HSE06 run on H interstitial near the interface of SiO2 and Si0.75Ge0.25(110) strained to Si, 0.2 Å deep in Si0.75Ge0.25 from interface 1, bonded to 1 Si in the +1 charge state and to 1 Si in the -1 state (remark: one site in one model; a metastable level; its rebonding leaves an atom further out short of a bond; its depth differs with its charge; this method missed its lab check; includes rebonding) finished: vertical CTL from q = 0 to q = -1 with respect to the Si0.75Ge0.25 VBM = 1.29 eV, reorganisation energy released in charge state -1 after vertical charge transition from 0 = 0.98 eV, 1D configuration coordinate offset ΔQ, charge states 0/-1 = 11.3 amu^½ Å